{"compound": "NaLi2Sc4W3Mo2Co2", "space_group": "P4/mmm", "method": "r2SCAN", "remark": "the magnetic order is undecided", "largest atomic moment [μB]": 1.24, "magnetisation [T]": 0.02, "size of the spin polarisation at Fermi level [%]": 3, "lead of parallel spins over the best other order [meV per magnetic atom]": 3}